Calculated properties

crystal, symmetry, theory, ρ [g/cm3], average nearest-neighbor distance [angstrom], unit cell dimension a [angstrom], mean Zn–neighbor distance (8 nearest neighbors) [angstrom], mean Hg–neighbor distance (8 nearest neighbors) [angstrom]
La2ZnHg, Fm-3m, PBE, 7.909, 3.335, 7.701, 3.335, 3.335